DFT results

At the r2SCAN+rVV10 level, a gain peak (mostly the O-H stretch of hydrogen-bonded OH bonded to two Al and Hf) in the infrared difference spectrum (after less before, reacting groups only, field normal to the surface, 20 cm-1 line width) of the step O-H* + O-Hf(OH)3* → (O)2Hf(OH)2* + H2O (earlier: HfCl4 binds at O-H and loses Cl as HCl, then H2O replaces the grafted group's Cl with OH, releasing HCl (three times)) on hydroxylated α-Al2O3(0001) with a bridging OH density of 15.3 nm⁻² (1.4 nm² cell) (remark: such values missed their lab check in r2SCAN+rVV10; the product may have lower forms) shows a wave number (harmonic) of 3480 cm⁻¹. At the optB86b-vdW on r2SCAN geometries level, Zr solute in Pd2Si [P-62m] (rich limits set by the pure elements or spontaneous vacancies, ignoring other compounds) (remark: the same calculation in r2SCAN missed its lab check; this route is in doubt) shows an equilibrium Ea for Pd-vacancy-assisted diffusion from the ground-state site, Pd-rich of 4.18 eV and an activation energy for Pd-vacancy-mediated diffusion at equilibrium under Si-rich conditions, referenced to the most stable site of 1.96 eV. According to HSE06 (partly with r2SCAN force constants) + T-matrix and Boltzmann transport, C incorporated on the N sublattice in beta-Si3N4 (2c (on the threefold axis) N site, charge +1, C relaxed off the site, no free-carrier scattering, averaged over directions) (remark: the same calculation in r2SCAN missed its lab check on dopants that give free carriers; the defect's scattering is probably a little low; this method makes the pure crystal's conductivity far too high; a defect's relative effect may be much too large) has a defect concentration at which κ_latt(300 K) is 10% below its defect-free value of 1.8e+19 cm⁻³ and a defect concentration at which κ_latt(300 K) is 50% below its defect-free value of 3.1e+20 cm⁻³. At the r2SCAN ΔSCF on r2SCAN+rVV10 geometries level, a surface Si atom (bonded to 4 Si; 0.1 Å above the adsorbate-free surface's top heavy atom) beside reacted AlMe3 (split into C2H6Al (on Si) and CH3 (on Si)) on bare Si(111), with adatoms and rest atoms (2×2) (coverage 0.65 per nm²) (remark: its lab check passed, but had no case like this; the real surface's full reconstruction is left out; other products may be lower) shows a BE(Si 2p3/2) relative to E_vac of the surface prior to adsorption (single-line experimental calibration) of 104.42 eV, an EB(Si 2p3/2) − EB(substrate Si 2p3/2) of 0.34 eV, an initial-state term of ΔEB(Si 2p3/2) relative to the substrate line of 0.59 eV and a final-state term of ΔEB(Si 2p3/2) relative to the substrate peak of -0.25 eV.